{"formula": "Cd3SeTe2", "sg": "No. 44", "xc": "HISS", "theoretical smallest direct gap [eV]": 1.712}
{"formula": "Cd2CaCs2Te4", "sg": "No. 12", "xc": "r²SCAN+D3(BJ)-ATM", "remark": "without LO-TO splitting", "top optical phonon [cm-1]": 193}
{"formula": "Ca3SbBr3", "sg": "No. 221", "xc": "DD-r²SCANH", "theoretical band gap [eV]": 3.07}
{"formula": "Ga2AlInSb3As", "sg": "No. 6", "xc": "r2SCAN", "theoretical band gap [eV]": 0.00}